Simulation summary

Task: estimate the r²SCAN+rVV10 result for rock-salt MgO (100) with a tetragonal TaO$_2$ (100) overlayer (remark: this method failed a lab check: work of separation).
Answer: ideal work of separation (W$_{sep}$) 1.43 J m⁻²